DFT results

[PBEsol] ordered Ta0.5Nb0.5P [Pmm2, no. 25]: volume = 15.5 A^3/atom
[optB88-vdW] Nb2Si3C3Sn2 [P3m1, no. 156] (remark: doubtful: it includes the strain energy of another functional's geometry): E_f = 0.44 eV per atom